{"compound": "Bi2W2O9", "space_group": "No. 60", "method": "r2SCAN", "electronic part of the relative permittivity (ε_el)": 5.58, "ε_ionic": 34.9, "refractive index (RI)": 2.36, "birefringence": 0.117, "sub-gap reflectivity R": 0.164, "electronic polarisability [Å³ per formula unit]": 25.5}
{"compound": "SrZn(CN2)2", "space_group": "No. 63", "method": "r2SCAN", "remark": "has imaginary modes", "min. phonon freq. (imag. as negative) [cm⁻¹]": -43, "max. phonon frequency [cm⁻¹]": 2247, "frequency of the uppermost LO branch as q → 0 [cm⁻¹]": 2247}
{"compound": "HfMo2O8", "space_group": "P-3m1", "method": "r2SCAN+rVV10 and r2SCAN", "electron Fröhlich coupling constant": 2.71, "electron polaron binding energy [meV]": 188, "polaronic electron mass [mₑ]": 2.1, "hole Fröhlich coupling constant": 4.84, "polaronic binding energy of a hole [meV]": 351, "average longitudinal optical (LO) phonon energy [meV]": 68}
{"compound": "LaInS3", "space_group": "No. 11", "method": "r2SCAN+rVV10", "specific heat at constant volume at 298 K [kJ/(kg K)]": 0.331}
{"compound": "YP5O14", "space_group": "C2/c", "system": "at 300 K", "method": "r2SCAN", "lattice thermal conductivity (k_L) [W/m·K]": 1.6, "phonon thermal conductivity of the isotopically pure crystal [W/m·K]": 1.6, "lattice thermal conductivity including grain-boundary scattering (100 nm grains) [W/m·K]": 1.4, "thermal diffusivity α (lattice only) [mm²/s]": 0.82, "volumetric heat capacity at constant volume [MJ/(m³ K)]": 1.99, "anharmonic phonon linewidth as a percentage of phonon frequency (weighted by heat capacity)": 2.9}
{"compound": "Cu3AsSe2S2", "space_group": "No. 5", "method": "r2SCAN", "Se rms displacement from equilibrium along a, ⟨u_a²⟩^(1/2), at 298 K [angstrom]": 0.102, "rms displacement u_rms of Se along [010] at T = 298 K [angstrom]": 0.101, "rms thermal displacement of Se atoms parallel to c at 298 K [angstrom]": 0.099, "S rms displacement from equilibrium along a, ⟨u_a²⟩^(1/2), at 298 K [angstrom]": 0.101, "rms displacement u_rms of S along [010] at T = 298 K [angstrom]": 0.100, "rms thermal displacement of S atoms parallel to c at 298 K [angstrom]": 0.101}
{"compound": "SnSe2", "space_group": "R-3m", "system": "holes", "method": "HSE06 + SOC", "maximum S²σ/τ at 300 K [×10¹⁰ W/(m K² s)]": 67, "maximum S²σ/τ at 600 K [×10¹⁰ W/(m K² s)]": 110, "maximum S²σ/τ at 900 K [×10¹⁰ W/(m K² s)]": 140}
{"compound": "Ge3SiO8", "space_group": "P3221", "system": "Si 2p core level, reference: silicon, in space group 227", "method": "r2SCAN", "binding energy relative to the valence band maximum [eV]": 99.38, "core-level ΔE_b [eV]": 0.59, "initial-state CLS [eV]": -1.78, "core-level shift due to final-state effects [eV]": 2.38}
{"compound": "Ga2GeTe", "space_group": "I-42d", "system": "holes", "method": "r2SCAN + SOC", "remark": "The undoped crystal's own electrons and holes change the coefficient by 10 μV/K or more up to 10¹⁸ per cm³ at 900 K, and the second set's often at heavier doping and lower temperature too. Those values hang on the gap, and on giving electrons and holes the same relaxation time. r2SCAN usually makes a gap too narrow. HSE06 gives these bands a gap of 1.00 eV", "(S²σ/τ)_max at T = 300 K subject to abs(S) ≥ 100 μV/K [×10¹⁰ W/(m K² s)]": 5.1, "(S²σ/τ)_max at T = 600 K subject to abs(S) ≥ 100 μV/K [×10¹⁰ W/(m K² s)]": 21, "(S²σ/τ)_max at T = 900 K subject to abs(S) ≥ 100 μV/K [×10¹⁰ W/(m K² s)]": 49}
{"compound": "MnI2", "space_group": "P-3m1", "system": "at 300 K", "method": "r2SCAN+U+rVV10", "frequency ω at which the normalized cumulative κ_L of 100 nm grains reaches 50% [cm⁻¹]": 46, "frequency ω at which the normalized cumulative κ_L of 100 nm grains reaches 90% [cm⁻¹]": 84}
{"compound": "BaTe2O6", "space_group": "No. 63", "system": "holes", "method": "HSE06 + SOC", "S (300 K, doping 1e+18 cm⁻³) [uV/K]": 662, "S (300 K, doping 1e+19 cm⁻³) [uV/K]": 464, "S (300 K, doping 1e+20 cm⁻³) [uV/K]": 267, "S (300 K, doping 1e+21 cm⁻³) [uV/K]": 98}
{"compound": "BiTeO4", "space_group": "No. 5", "system": "negative charge carriers (e⁻)", "method": "HSE06 + SOC", "S (600 K, doping 1e+18 cm⁻³) [uV/K]": -622, "S (600 K, doping 1e+19 cm⁻³) [uV/K]": -425, "S (600 K, doping 1e+20 cm⁻³) [uV/K]": -242, "S (600 K, doping 1e+21 cm⁻³) [uV/K]": -102}